With HSE06, we obtain for Al2CdZr (P4/mmm, tetragonal) (on the lattice of ZrGaAl2) an elastic constant C13 of 75.02 GPa, an elastic constant C33 of 240.4 GPa, an elastic constant C44 of 84.83 GPa, a Poisson's ratio (Hill average) of 0.238, a longitudinal speed of sound in a polycrystal of 6.445 km/s and a transverse speed of sound in a polycrystal of 3.778 km/s.